DFT results

- N3TaZn2 (No. 36): HSE06 net magnetization 0.00 μB per atom
- LiNiO4V (No. 91): r2SCAN+rVV10 net magnetization 0.00 μB per atom
- Li4Sr4Sb3As (Pm): r2SCAN+rVV10 net magnetization 0.00 μB per atom
- Al8Nb3Ti (No. 139): r2SCAN net magnetization 0.00 μB per atom